DFT results

formula & symmetry & system & functional & reaction energy for hydrolysis to H$_2$S [eV per H₂O] \\
\hline
LiZrS$_2$ & R-3m, #166 & anion: S & r2SCAN+rVV10 & -1.28 \\